Calculated properties

Within r2SCAN+rVV10, Cs2Mg2SnTe4 (C2/m, monoclinic) is found to have a formation energy relative to the convex hull of 34 meV atom⁻¹, an atomization energy per atom of 3.09 eV atom⁻¹, a calculated density of 4.63 g/cm3 and a formation enthalpy with spin-orbit coupling of -1.003 eV atom⁻¹.